DFT results

formula	system	theory	remark	result
HfBr4 on clean Ta-terminated θ-TaN(0001)	molecular adsorption, coverage 1.12 nm⁻²	r2SCAN+rVV10	this method missed its lab check; partly dissociated, with a bond stretched by over 18%; the surface is metastable, as it has a lower form; at best metastable, as a reacted form is lower in r2SCAN+rVV10	adsorption energy (negative if bound) -4.46 eV
SiCl2 on a (2×2)-O overlayer at fcc hollows on Ir(111), θ_O = 1/4 ML	molecular adsorption, coverage 0.98 nm⁻²	vdW-DF2	not checked against measurements; a bond of the surface opens	adsorption energy (negative if bound) -2.82 eV
CO2 on Ru(0001) with 9.8 preadsorbed CO per nm²	surface cell area 1.02 nm²	RPBE//rev-vdW-DF2	the same calculation in rev-vdW-DF2 missed its lab check on clean surfaces	adsorption energy (negative if bound) 0.27 eV
TiI3 adsorbed on the Si-terminated TiSi(210) surface (b < c < a)	-	optB88-vdW//rev-vdW-DF2	the same calculation in rev-vdW-DF2 missed its lab check	adsorption energy (negative if bound) -3.71 eV; formation energy (against Ti(s), HI(g) and H2(g)) -6.33 eV
Sn(NMe2)4 adsorbed on α-cristobalite SiO2(101) with 4.9 Si-CH3 per nm²	molecular adsorption, coverage 0.61 nm⁻²	RPBE-D3//r2SCAN+rVV10	not checked against measurements; at best metastable, as a reacted form is lower in r2SCAN+rVV10	adsorption energy (negative if bound) -0.58 eV
Si0.5Ge0.5(100)-(2×1) with H-capped dimers (one H per dimer atom) and adsorbed Mo(CO)6	molecular adsorption, coverage 0.82 nm⁻²	HSE06-D3//r2SCAN+rVV10	not checked against measurements; one random arrangement of the alloy	adsorption energy (negative if bound) -0.57 eV
CH3CH(CH3)CH3/β-Mo2N(001) (mixed Mo/N termination)	-	r2SCAN+rVV10//rev-vdW-DF2	the same calculation in rev-vdW-DF2 missed its lab check	adsorption energy (negative if bound) -0.67 eV; formation energy (against CH4(g) and H2(g)) 1.49 eV
CH3 on the (111) surface of nickel	-	r2SCAN+rVV10//rev-vdW-DF2	the same calculation in rev-vdW-DF2 missed its lab check	adsorption energy (negative if bound) -2.16 eV; formation energy (against CH4(g) and H2(g)) 0.19 eV
SiCl4 on As-dimer-terminated GaAs(100)-(2×2) with an H coverage of one per dimer	molecular adsorption, coverage 0.78 nm⁻²	r2SCAN+rVV10	not checked against measurements	adsorption energy (negative if bound) -0.41 eV
Ti(NEt2)4 adsorbed on bare C54-TiSi2(001)	molecular adsorption, coverage 0.64 nm⁻²	rev-vdW-DF2	not checked against measurements; the thin slab distorts; the surface is metastable, as it has a lower form	adsorption energy (negative if bound) -1.78 eV
SiCl4 adsorbed on the clean InP(110) surface	molecular adsorption, coverage 0.68 nm⁻²	RPA@PBEsol//r2SCAN+rVV10	not checked against measurements; at best metastable, as a reacted form is lower in r2SCAN+rVV10	adsorption energy (negative if bound) -0.41 eV
Cr(CO)6 adsorbed on the bare (0001) facet of Co	molecular adsorption, coverage 1.19 nm⁻²	rev-vdW-DF2	the same calculation in r2SCAN+rVV10 missed its lab check	adsorption energy (negative if bound) -2.08 eV
HCOOH on Rh(111) with 9.9 preadsorbed CO per nm²	surface cell area 1.01 nm²	r2SCAN+rVV10//rev-vdW-DF2	the same calculation in rev-vdW-DF2 missed its lab check on clean surfaces; the slab's lower magnetic state isn't used	adsorption energy (negative if bound) -1.17 eV
Mo(NMe2)4 adsorbed on bare Cu2O(111)	molecular adsorption, coverage 0.81 nm⁻²	RPBE-D3//r2SCAN+rVV10	not checked against measurements; partly dissociated, with a bond stretched by over 18%	adsorption energy (negative if bound) -3.53 eV
ZrCp(NMe2)3 adsorbed on amorphous Si3N4 with 4.3 NH2 and 4.3 NH per nm²	coverage 0.86 per nm², intact	RPBE-D3//r2SCAN+rVV10	not checked against measurements; partly dissociated, with a bond stretched by over 18%; one small patch, and a learned potential made the glass; the surface is metastable, as it has a lower form; a bond of the surface opens	adsorption energy (negative if bound) -1.67 eV
HF on the fully Si–OH terminated Si(111) surface	molecular adsorption, coverage 0.87 nm⁻²	r2SCAN+rVV10	not checked against measurements; an idealized termination	adsorption energy (negative if bound) -0.80 eV
SiMe4 adsorbed on chlorinated monoclinic HfO2(-111), with 2.3 terminal Cl and 6.9 bridging Cl per nm²	molecular adsorption, coverage 0.76 nm⁻²	rev-vdW-DF2//r2SCAN+rVV10	not checked against measurements	adsorption energy (negative if bound) -0.33 eV
fluorinated α-Al2O3(0001) (5.1 nm⁻² terminal F, 5.1 nm⁻² bridging F) with adsorbed H2S	molecular adsorption, coverage 0.73 nm⁻²	HSE06-D3//r2SCAN+rVV10	not checked against measurements	adsorption energy (negative if bound) -0.67 eV
H adatom on freestanding monolayer WSe2	adsorbate density 0.66 nm^-2	HSE06-D3//r2SCAN+rVV10	not checked against measurements	adsorption energy (negative if bound) -0.92 eV; adsorption energy (against half a free H2 molecule) 1.34 eV
WO2Br2 on the (110) surface of tungsten	-	rev-vdW-DF2	this method missed its lab check; a bond is so stretched that an adsorbate may be little more than its pieces	adsorption energy (negative if bound) -4.77 eV; formation energy (against W(s), HBr(g), H2O(g) and H2(g)) -5.63 eV
CoCp2 adsorbed on a free monolayer of MoS2, with one top S in 16 missing	molecular adsorption, coverage 0.72 nm⁻²	HSE06-D3//r2SCAN+rVV10	not checked against measurements; the gap nearly closes, so it's sensitive to the cell and method	adsorption energy (negative if bound) -1.30 eV
CH3 adsorbed on clean Ge(100)-(2×2), primitive cell, buckled dimers	molecular adsorption, coverage 0.78 nm⁻²	r2SCAN+rVV10	this method missed its lab check	adsorption energy (negative if bound) -2.44 eV
CH3CH(CH3)CH3 on the Al/Rh-terminated (110) surface of RhAl	-	rev-vdW-DF2	this method missed its lab check	adsorption energy (negative if bound) -0.49 eV; formation energy (against CH4(g) and H2(g)) 1.40 eV
acetylacetone (enol) adsorbed on bare rutile TiO2(110)	coverage 0.87 per nm², intact	RPBE-D3//r2SCAN+rVV10	depends on the slab's thickness; at best metastable, as a reacted form is lower in r2SCAN+rVV10	adsorption energy (negative if bound) -1.26 eV